1. BaPb2I6 [P-62m]: HSE06 computed bandgap 2.28 eV